Be2LiNbO4 (space group P63/mmc) (element: O) was studied in DFT-r2SCAN, where its mean screening shift of the O 1s core level equals 1.82 eV.